Computed values

Formula	Symmetry	Method	Result
wurtzite-derived Mg<sub>2</sub>SbN<sub>3</sub>(100) surface	-	DFT-r2SCAN	ionization potential 5.06 eV
InSb<sub>4</sub>Te<sub>7</sub>	#164	r²SCAN+rVV10, harmonic	lowest phonon among the waves that double the cell (negative if imaginary) by r2SCAN 11 cm⁻¹; highest phonon at Γ without the LO shift by r2SCAN 172 cm⁻¹; lowest optical phonon at Γ (negative if imaginary) by r2SCAN 16 cm⁻¹; mean phonon frequency by r2SCAN 87 cm⁻¹; zero-point energy by r2SCAN 16.2 meV per atom; ratio of the lowest phonon gap's upper edge to its lower (1 if there is no gap) by r2SCAN 1
Sc<sub>2</sub>SbTe	#194	DFT-r2SCAN	width of the hyperbolic range of photon energy 0.25 eV; chroma C* 4; lightness L* 65; redness a* 2; yellowness b* -3; least plasma energy over polarisations 2.12 eV
CaGeTe<sub>2</sub>	#166	DFT-r2SCAN	density 5.10 g/cm³; energy above competing phases 108 meV/atom; cohesive energy 3.51 eV/atom